First-principles data

Within r2SCAN on HSE06 geometries, an Al substitutional on Hf paired with a W substitutional on Hf (Al_Hf–W_Hf) in baddeleyite-type HfO2 (charge 0, spin 1/2, about C1 symmetry, nucleus: O with 1 W at 1.93 Å and 2 Hf at 2.16 Å, 1.93 Å from the atom with the most spin) (remark: in a test radical the isotropic part was over 25% off the all-electron value) is found to have an isotropic ¹⁷O hyperfine coupling a of -0.87 MHz and an axial ¹⁷O hyperfine coupling b (A∥ = a + 2b) of -5.51 MHz.
Within DD-PBE0 on HSE06 geometries, a Ca substitutional on Al paired with a Hf substitutional on Al (Ca_Al–Hf_Al) in α-Al2O3 (charge +2, spin 1, about C1 symmetry, nucleus: O with 4 Al at 1.88 to 2.16 Å and 1 O at 2.13 Å, 7.15 Å from the atom with the most spin) is found to have an isotropic ¹⁷O hyperfine coupling a of -32.6 MHz, an axial ¹⁷O hyperfine coupling b (A∥ = a + 2b) of -40.7 MHz, a quadrupole coupling eQVzz/h of ¹⁷O of -8.52 MHz and a net spin on the atom (in its Voronoi cell) of 0.491 electrons.
Within PBEsol on HSE06 geometries, a Sc substitutional on Hf paired with a Sc substitutional on Hf (Sc_Hf–Sc_Hf) in ordered Hf0.5Zr0.5O2 (space group No. 7) (polar orthorhombic phase, Hf and Zr in alternate (001) planes, charge -1, spin 1/2, about C1 symmetry, nucleus: O with 1 Sc at 2.06 Å, 1 Zr at 2.11 Å and 1 Hf at 2.16 Å, 2.63 Å from the atom with the most spin) (remark: this charge is never the stable one) is found to have an isotropic ¹⁷O hyperfine coupling a of -9.98 MHz, an axial ¹⁷O hyperfine coupling b (A∥ = a + 2b) of -19.0 MHz, a quadrupole coupling eQVzz/h of ¹⁷O of 1.69 MHz and a net spin on the atom (in its Voronoi cell) of 0.123 electrons.
A Si vacancy (V_Si) in HfSiO4 (space group No. 141) (charge +2, spin 2, about Cs symmetry, nucleus: O with 1 Si at 1.63 Å and 2 Hf at 2.13 to 2.32 Å, 2.2 Å from the atom with the most spin) was studied in DD-PBE0 on HSE06 geometries (remark: a lower, rearranged state exists; the state is in doubt), where its isotropic ¹⁷O hyperfine coupling a equals -20.4 MHz, its axial ¹⁷O hyperfine coupling b (A∥ = a + 2b) equals -4.17 MHz and its net spin on the atom (in its Voronoi cell) equals 0.100 electrons.
Be on Ga's site next to Si on Ga's site in β-Ga2O3 (space group C2/m) (charge +1, spin 1/2, on the Ga site with 4 O at a mean 1.84 Å and the Ga site with 4 O at a mean 1.84 Å, about Cs symmetry, nucleus: O with 1 Be at 1.60 Å and 2 Ga at 1.83 to 1.93 Å, 2.7 Å from the atom with the most spin, mean of 2 alike) was studied in DD-PBE0 on HSE06 geometries, where its isotropic ¹⁷O hyperfine coupling a equals -3.21 MHz, its axial ¹⁷O hyperfine coupling b (A∥ = a + 2b) equals -3.81 MHz, its quadrupole coupling eQVzz/h of ¹⁷O equals 5.57 MHz and its net spin on the atom (in its Voronoi cell) equals 0.019 electrons.
Within HSE06 hybrid DFT, a Co substitutional on Y (Co_Y) in C-type Y2O3 (charge -2, spin 1, on the Y site with 6 O at a mean 2.28 Å, about C1 symmetry, nucleus: O with 3 Y at 2.16 to 2.23 Å, 2.86 Å from the atom with the most spin) is found to have an isotropic ¹⁷O hyperfine coupling a of -3.67 MHz, an axial ¹⁷O hyperfine coupling b (A∥ = a + 2b) of -1.58 MHz, a quadrupole coupling eQVzz/h of ¹⁷O of -0.77 MHz, a field-gradient asymmetry η of 0.70, a net spin on the atom (in its Voronoi cell) of 0.014 electrons and a net s spin on the atom (in its PAW sphere) of 0.001 electrons.
Within DD-PBE0 on HSE06 geometries, a Pd substitutional on Mg (Pd_Mg) in rock-salt MgO (charge -1, spin 1/2, about D4h symmetry, nucleus: O with 5 Mg at 1.99 to 2.12 Å and 1 Pd at 2.24 Å, 2.24 Å from the atom with the most spin, mean of 4 alike) is found to have an isotropic ¹⁷O hyperfine coupling a of -46.3 MHz, an axial ¹⁷O hyperfine coupling b (A∥ = a + 2b) of -9.62 MHz, a quadrupole coupling eQVzz/h of ¹⁷O of -1.13 MHz and a net spin on the atom (in its Voronoi cell) of 0.053 electrons.
Within r2SCAN on HSE06 geometries, a Cl substitutional on O paired with an Y substitutional on Zr (Cl_O–Y_Zr) in m-ZrO2 (charge +1, spin 1/2, on the O site with 3 Zr at a mean 2.09 Å, about C1 symmetry, nucleus: O with 4 Zr at 2.17 to 2.28 Å, 2.82 Å from the atom with the most spin) (remark: this charge is never the stable one; in a test radical the isotropic part was over 25% off the all-electron value) is found to have an isotropic ¹⁷O hyperfine coupling a of -5.78 MHz and an axial ¹⁷O hyperfine coupling b (A∥ = a + 2b) of -4.83 MHz.
A Rh substitutional on Ge (Rh_Ge) in rutile GeO2 (space group No. 136) (charge 0, spin 1/2, about D2h symmetry, nucleus: O with 2 Ge at 1.86 to 1.89 Å and 1 Rh at 1.95 Å, 1.95 Å from the atom with the most spin, mean of 4 alike) was studied in HSE06 hybrid DFT, where its isotropic ¹⁷O hyperfine coupling a equals -3.27 MHz, its axial ¹⁷O hyperfine coupling b (A∥ = a + 2b) equals -6.60 MHz, its quadrupole coupling eQVzz/h of ¹⁷O equals 8.22 MHz, its field-gradient asymmetry η equals 0.15, its net spin on the atom (in its Voronoi cell) equals 0.030 electrons and its net p spin on the atom (in its PAW sphere) equals 0.024 electrons.
Co on Ti's site in rutile TiO2 (space group P42/mnm) (charge 0, spin 1/2, about C1 symmetry, nucleus: O with 3 Ti at 1.94 to 1.96 Å, 4.05 Å from the atom with the most spin) was studied in DD-PBE0 on HSE06 geometries (remark: a lower, rearranged state exists), where its isotropic ¹⁷O hyperfine coupling a equals -0.43 MHz, its axial ¹⁷O hyperfine coupling b (A∥ = a + 2b) equals -0.82 MHz, its quadrupole coupling eQVzz/h of ¹⁷O equals 1.50 MHz and its net spin on the atom (in its Voronoi cell) equals 0.004 electrons.
Within r2SCAN on HSE06 geometries, a Te substitutional on O (Te_O) in quartz (SiO2) (space group No. 154) (charge +1, spin 1/2, about C1 symmetry, nucleus: O with 2 Si at 1.61 to 1.62 Å, 2.97 Å from the atom with the most spin) (remark: in a test radical the isotropic part was over 25% off the all-electron value) is found to have an isotropic ¹⁷O hyperfine coupling a of -6.65 MHz and an axial ¹⁷O hyperfine coupling b (A∥ = a + 2b) of -2.40 MHz.
Within r2SCAN on HSE06 geometries, an Ag substitutional on Zn paired with a F substitutional on O (Ag_Zn–F_O) in wurtzite ZnO (space group No. 186) (charge +1, spin 1/2, about Cs symmetry, nucleus: O with 4 Zn at 1.94 to 2.04 Å, 3.04 Å from the atom with the most spin) (remark: in a test radical the isotropic part was over 25% off the all-electron value) is found to have an isotropic ¹⁷O hyperfine coupling a of -11.5 MHz and an axial ¹⁷O hyperfine coupling b (A∥ = a + 2b) of -2.24 MHz.
An Al substitutional on Ti paired with a F substitutional on O (Al_Ti–F_O) in antiferrodistortive TiSrO3 (charge +1, spin 1/2, on the O site with 4 Sr and 2 Ti at a mean 2.49 Å, about C1 symmetry, nucleus: O with 2 Ti at 1.94 to 1.99 Å and 3 Sr at 2.62 to 2.83 Å, 2.83 Å from the atom with the most spin) was studied in PBEsol on HSE06 geometries (remark: some of the distortion may be the host's own), where its isotropic ¹⁷O hyperfine coupling a equals -4.38 MHz, its axial ¹⁷O hyperfine coupling b (A∥ = a + 2b) equals -7.77 MHz, its quadrupole coupling eQVzz/h of ¹⁷O equals -0.95 MHz and its net spin on the atom (in its Voronoi cell) equals 0.050 electrons.